Calculated properties

Yb₂AsI (P6₃/mmc) was studied in r²SCAN, where its V/N equals 29 Å³ per atom.

Within r²SCAN, Pd₂MnLu₂ (Immm) is found to have a ρ of 10.23 g/cm3, a cohesive energy per atom of 4.71 eV per atom and a Fermi-level density of states of 0.544 per eV per atom.

Within r²SCAN, V4Mo2O13 (C2/m) is found to have a ρ of 4.38 g/cm3, a decomposition energy (negative if stable) of 36 meV/atom, a cohesive energy per atom of 5.92 eV per atom and a Fermi-level density of states of 0.15 per eV per atom.

W₂KrTe₄ (P-3m1) was studied in r²SCAN+rVV10, where its V/N equals 28 Å³ per atom.

Within r²SCAN+rVV10, beta-LuBO₃ is found to have an incompressibility of 164 GPa.

Within r²SCAN, NaBC₂O₆ (C222₁) is found to have a magnetic moment per atom of 0.0 Bohr magnetons per atom.

FeBiO₃ (Cc) was studied in r²SCAN, where its formation enthalpy equals -1.5 eV per atom.

Within HSE06, Na2BiAsO6 (R-3) is found to have a calculated minimum direct band gap of 1.57 eV.